Computed values

We ran RPBE on rescaled rev-vdW-DF2 geometries on substitutional P at the Ta site 3.3 Å below the Si-terminated TaSi$_{2}$(10-12) surface (optimized geometry has P off its nominal site) (remark: the same calculation in rev-vdW-DF2 missed its lab check on pure metals; metastable, as a structure with a displaced host atom lies lower) and found that its reaction energy of P-for-Ta substitution by PH$_{3}$ gas, with 3/2 H$_{2}$(g) and solid Ta as by-products is 3.46 eV.
We ran rev-vdW-DF2 on F in place of one Si atom 4.5 Å below the Si-terminated hexagonal MoSi2(10-11) surface (optimized geometry has F off its nominal site) (remark: this method missed its lab check on pure metals) and found that its reaction energy for substituting F for Si, consuming HF(g) and yielding ½ H$_{2}$(g) and Si(s) is 3.21 eV.
When substitutional Ta at a top-layer Al site of the Al-terminated RuAl(100) surface is calculated with BEEF-vdW on rescaled rev-vdW-DF2 geometries (remark: the same calculation in rev-vdW-DF2 missed its lab check on pure metals), the formation energy of substitutional Ta on the Al site (referenced to the elemental solids) is 1.01 eV and the energy of segregation from the corresponding site 5.8 Å deep to this site (negative if favorable) is 1.44 eV.
When Sn in place of one Al atom 2.2 Å below the Al/Rh-terminated RhAl(110) surface is calculated with rev-vdW-DF2 (remark: this method missed its lab check on pure metals), the energy to substitute tin for aluminum, with solid α-tin and solid aluminum as reservoirs is 1.85 eV and the energy of segregation from the corresponding site 4.3 Å deep to this site (negative if favorable) is -0.27 eV.